* bare Ru(0001), surface Ru atom (bonded to 9 Ru, and to N of the adsorbate; 0.2 Å above the adsorbate-free surface's top heavy atom; one of 3 alike) beside intact adsorbed HfCp(NMe2)3, coverage 0.99 per nm²: PBEsol ΔSCF on r2SCAN+rVV10 geometries (remark: its lab check passed, but had no case like this) Ru 3d5/2 core-level binding energy relative to EF (calibrated against one experimental peak) 279.83 eV, XPS chemical shift of Ru 3d5/2 from the substrate component -0.16 eV